DFT results

| crystal | symmetry | theory | result |
|---|---|---|---|
| MoWS8 | P-1 | r2SCAN+D4 | modulus of rigidity 16 GPa; Young's modulus 41 GPa |
| HfMgO3 | R-3 | DFT-r2SCAN | ρ 7.27 g/cc; ΔE vs. competing phases 56 meV/atom; E_coh per atom 6.73 eV per atom |